1. monolayer H-terminated Ge(111) (one H per top Ge atom) after uptake of a further 4.8 H atoms per nm², removal of one surface atom as GeH4(g), 1.25 nm² surface cell: r2SCAN+rVV10 (remark: not checked against measurements; a rebuilt layer, which a real surface needn't reach; an upper bound) removal energy of the most easily removed site found, with surface species providing any ligands 1.46 eV